First-principles data

BaCaGa [P4/nmm] by vdW-DF3-opt2 (remark: doubtful: it includes the strain energy of another functional's geometry) -> formation energy -0.33 eV/atom
PdSeI2 [P-1] by GGA-PBEsol -> formation energy -0.34 eV/atom
MgTaGe [P4/nmm] by DFT-LDA (remark: doubtful: it includes the strain energy of another functional's geometry) -> formation energy -0.28 eV/atom
V2Ta3Nb2C7 [R3m] by rev-vdW-DF2 (remark: doubtful: it includes the strain energy of another functional's geometry) -> formation energy -0.64 eV/atom